First-principles data

Q: What does DFT (r2SCAN) give for triclinic BaCu(SO4)2 in #2?
A: The bulk elastic modulus is 56 GPa.

Task: estimate the r2SCAN+rVV10 result for monoclinic KSnBr2F in #11.
Answer: valence band DOS mass 2.6 mₑ, NV (300 K) 1e+20 cm^-3 and energy offset between the first and second valence bands 0.15 eV

Q: What does r2SCAN+rVV10 give for monoclinic K2TeBr6 in P21/c?
A: The stiffness coefficient c44 is 9.7 GPa, the stiffness coefficient c55 is 8.4 GPa, the stiffness coefficient c66 is 5.2 GPa, the stiffness coefficient c15 is 1.2 GPa, the stiffness coefficient c25 is -0.1 GPa and the stiffness coefficient c35 is -1.5 GPa.

Q: What does DFT (r2SCAN) give for orthorhombic CuHfSn2S5 (copper hafnium tin sulfide) in #36?
A: The per-atom electron population of the occupied Cu(3d) states is 9.6, the EF-referenced center of mass of the occupied Cu 3d partial DOS is -2.24 eV, the per-atom electron population of the occupied Hf(5d) states is 2.7, the per-atom electron population of the occupied Sn(5s) states is 1.8, the EF-referenced center of mass of the occupied Sn 5s partial DOS is -5.51 eV and the per-atom electron population of the occupied Sn(5p) states is 1.7.

Task: estimate the DFT (r2SCAN) result for rhombohedral Sc-Mg-Pd-Ga compound ScMgPd4Ga2 in #166.
Answer: Drude plasma energy ħΩ_p 5.29 eV, Fermi velocity vF (rms) 7.12 ×10⁵ m/s, bulk resistivity × electron mean free path 13.0 ×10⁻¹⁶ Ω m², plasma frequency along the direction where it is lowest 4.60 eV, ħω_p (max) 5.61 eV and ρλ along the most favorable axis 11.7 ×10⁻¹⁶ Ω m²

Q: What does DFT (r2SCAN) give for cubic Sc-Pd-Bi compound Sc12Pd6Bi in #204?
A: The bulk elastic modulus is 80 GPa.

Task: estimate the DFT (r2SCAN) result for tetragonal Ni9Al2Sb (nickel aluminum antimonide) in #123.
Answer: maximum sphere-projected spin moment 0.35 μB

Q: What does DFT (r2SCAN) give for hexagonal Mn6AlP4 (manganese aluminum phosphide) in #187?
A: The 3d-projected local density of states at the Fermi level per eV per manganese atom is 0.61, the 3p-projected local density of states at the Fermi level per eV per aluminum atom is 0.097 and the 3p-projected local density of states at the Fermi level per eV per phosphorus atom is 0.16.

Q: What does DFT (r2SCAN) give for NaCa2Si3O8(OH) in P-1?
A: The stiffness coefficient c44 is 67.6 GPa, the stiffness coefficient c55 is 27.5 GPa, the stiffness coefficient c66 is 34.6 GPa, the stiffness coefficient c14 is -0.5 GPa, the stiffness coefficient c15 is -0.7 GPa and the stiffness coefficient c16 is -4.6 GPa.

Task: estimate the DFT (r2SCAN) result for orthorhombic ZrNiSb (zirconium nickel antimonide) in #62.
Answer: absorptive part of the interband relative permittivity at 0.5 eV 47, absorptive part of the interband relative permittivity at 0.75 eV 37, absorptive part of the interband relative permittivity at 1 eV 23, absorptive part of the interband relative permittivity at 1.25 eV 18, absorptive part of the interband relative permittivity at 1.5 eV 21 and absorptive part of the interband relative permittivity at 2 eV 19

Q: What does DFT (r2SCAN) give for tetragonal La2Au3InGe4 (lanthanum gold indium germanide) in #115?
A: The spectral extent of optical hyperbolicity is 0.00 eV and the average interband ε₂ between 800 and 2500 nm is 39.

Q: What does DFT (r2SCAN) give for hexagonal Y-Mg-Al compound YMgAl in #189?
A: The density of states at the Fermi level is 0.16 per eV per atom.

Q: What does DFT (r2SCAN) give for hexagonal Sc3Mg3PtSi2 (scandium magnesium platinum silicide) in #189?
A: The Drude plasma energy ħΩ_p is 2.52 eV, the Fermi velocity vF (rms) is 4.13 ×10⁵ m/s, the bulk resistivity × electron mean free path is 35.7 ×10⁻¹⁶ Ω m², the plasma frequency along the direction where it is lowest is 1.74 eV, the ħω_p (max) is 3.61 eV and the ρλ along the most favorable axis is 19.5 ×10⁻¹⁶ Ω m².

Q: What does hybrid DFT (HSE06) give for monoclinic HgO2 (mercury peroxide) in #12?
A: The calculated lowest direct bandgap is 2.79 eV, the bandgap calculated with spin–orbit coupling (SOC) is 1.85 eV and the calculated smallest same-k valence-to-conduction gap with SOC is 2.79 eV.

Q: What does r2SCAN+rVV10 give for monoclinic Ba2GeTe2Se2 in #11?
A: The B/G is 2.04, the vl is 3.05 km/s, the transverse elastic wave velocity vt is 1.66 km/s, the mean sound speed is 1.85 km/s, the ΘD is 170 K and the minimal lattice thermal conductivity (k_min) is 0.34 W/m-K.

Task: estimate the DFT (r2SCAN) result for orthorhombic Y-Co-Zn compound Y4Co3Zn in #25.
Answer: V/N 22 Å^3/atom